* Al2S2Se (space group C2/m), sheet, 4 layers: MGGAC IP 6.62 eV